First-principles data

At the r²SCAN+rVV10 level, Cs2MnSe4Sn (space group Fddd, No. 70) shows a volume of 35.0 Å³ per atom.
According to r²SCAN, La2Rh3Sn5 (space group Cmc21) has a states at Fermi level with spin-orbit coupling of 0.51 per eV per atom.